Task: estimate the PBE+D3(BJ) result for a Sb(Se) center (site 1 of 2) in monoclinic HfSeS (Cm, #8) (with 5.56% antimony).
Answer: lattice constant a 6.347 Å, lattice constant b 10.98 Å, lattice constant c 5.949 Å, mean distance from the doped site to its 3 nearest neighbours 2.867 Å and change in volume per atom -0.289 %

Task: estimate the SevenNet-0 (machine-learned potential) result for the (001) face of tetragonal lithium nitride hydride (I41/a, #88) (9.8 Å thick).
Answer: surface energy 0.69 J/m²

Q: What does DFT (LDA) give for a Ti(Tl) center (next to 1 As and 3 P) in rhombohedral TlAlPAs (R3m, #160) (1-in-8 replacement)?
A: The net spin moment of the cell is 0.922 μB and the largest spin moment on one atom is 0.728 μB.

Q: What does DFT-PBEsol give for the (010) face of orthorhombic Zr2NiZnGe2 (Immm, #71) (3.8 Å thick)?
A: The work function is 4.04 eV.